Simulation summary

According to PBEsol, from the optical spectrum, Ag2Te3Se (P-3m1) (wavelength: 633, thickness: 10) has a plasma energy of the free electrons of 4.39 eV. At the DFT-PBEsol level, Zr3Nb6Ge2C7 (R-3m) shows a mean linear thermal expansion at 300 K in the full quasi-harmonic approximation by PBEsol of 6.3 10⁻⁶/K. At the DFT (r2SCAN) level, AgLiSb (F-43m) shows a volume of 22 Å³ per atom. According to r2SCAN+rVV10, D022 hafnium trialuminide has a density of 6.36 g/cm³, an energy above competing phases of 14 meV/atom, a cohesive energy of 4.90 eV/atom and a states at Fermi level of 0.29 per eV per atom. At the hybrid DFT (HSE06) level, Rb2Br3ClF2 (R3m) shows a theoretical least direct gap of 3.25 eV. At the r2SCAN+D4 level, NbOCl3 (P-421m) shows a density of 3.04 g/cm³ and an energy above competing phases of -21 meV/atom. Experiment gives NbOCl3 (P42/mnm) a density of 3.05 g/cm³. At the Boltzmann equation in PET-OMat (on a structure that the potential relaxed and DFT didn't) level, CeKIO6 (P312) (temperature: 300) shows a free path beyond which half of the heat is carried at 300 K by the Boltzmann equation in a learned potential of 9.5 nm. At the a learned potential, harmonic, on a structure that the potential relaxed and DFT didn't level, Heusler Pd2HfAl (Fm-3m) shows a lowest optical phonon at Γ (negative if imaginary) by a learned potential of 80 cm⁻¹, a highest phonon at Γ without the LO shift by a learned potential of 241 cm⁻¹, a lowest phonon among the waves that double the cell (negative if imaginary) by a learned potential of 32 cm⁻¹, a most imaginary phonon (negative, or 0 if there is none) by a learned potential of 0 cm⁻¹, a top of the phonon spectrum by a learned potential of 265 cm⁻¹ and a mean phonon frequency by a learned potential of 136 cm⁻¹. At the DFT (r2SCAN) level, GaIr2Ge3 (Cm) shows a net moment of 0.0 μB per atom. At the r2SCAN+rVV10 level, SbO5P (C2/c) shows a static permittivity of 7. According to DFT (r2SCAN), HfPdBaS3 (Cmcm) has a volume of 22 Å³ per atom. At the r2SCAN+rVV10 level, Sr3SiI2 (Immm) shows a theoretical Kane energy of the transition across the least direct gap of 0.28 eV and a theoretical height of the onset of absorption above the band gap of 0.29 eV.